Calculated properties

At the r2SCAN level, the 11 O atoms (those within 4 Å of the defect) at an O vacancy (charge 0; the missing O was bonded to 1 In, 1 Ga and 1 Zn; nearest metals Ga at 1.5 Å, Zn at 1.7 Å, In at 2.1 Å, Ga at 2.8 Å and Ga at 3.3 Å) in InGaZnO4 in a low-density amorphous state at 5.53 g/cm³ (remark: not checked against measurements; a learned potential made the glass) shows an average initial-state O 1s BE shift vs. the same atoms in the defect-free cell of 0.00 eV. At the r2SCAN level, the 18 non-hydroxyl O atoms (those within 4 Å of the defect) at an O vacancy holding two H (charge +2; as one H on metal and a hydroxyl; the missing O was bonded to 1 In, 1 Ga and 2 Zn; nearest metals Ga at 1.8 Å, Zn at 2.1 Å, In at 2.5 Å, Zn at 2.9 Å and Zn at 3.5 Å) in a-In–Ga–Zn–O with cation ratio In:Ga:Zn = 4:2:3 (remark: not checked against measurements; a learned potential made the glass; without the cell's charged background, about 0.2 eV higher per unit of positive charge) shows an average initial-state O 1s BE shift vs. the same atoms in the defect-free cell of 0.20 eV. At the r2SCAN level, the 12 O atoms (those within 4 Å of the defect) at an O vacancy holding one H (charge -1; as H on metal; the missing O was bonded to 1 In, 1 Ga and 1 Zn; nearest metals Zn at 1.8 Å, In at 2.3 Å, Ga at 2.8 Å, Zn at 3.2 Å and Ga at 3.5 Å) in a-In–Ga–Zn–O with cation ratio In:Ga:Zn = 1:3:2 (remark: not checked against measurements; a learned potential made the glass; metals trap two of the electrons, and in HSE06 such forms are almost never as stable as charge +1; includes a lasting rearrangement of the glass; without the cell's charged background, about 0.2 eV higher per unit of positive charge) shows an average initial-state O 1s BE shift vs. the same atoms in the defect-free cell of -0.04 eV. At the r2SCAN level, the 11 O atoms (those within 4 Å of the defect) at an O vacancy holding one H (charge -1; as H on metal; the missing O was bonded to 4 Zn; nearest metals Zn at 1.8 Å, Zn at 1.8 Å, Zn at 2.2 Å, Zn at 2.7 Å and Zn at 3.3 Å) in amorphous gallium zinc oxide with an atomic Ga:Zn ratio of 1:5 (remark: not checked against measurements; a learned potential made the glass; metals trap two of the electrons, and in HSE06 such forms are almost never as stable as charge +1; without the cell's charged background, about 0.2 eV higher per unit of positive charge) shows an average initial-state O 1s BE shift vs. the same atoms in the defect-free cell of 0.10 eV.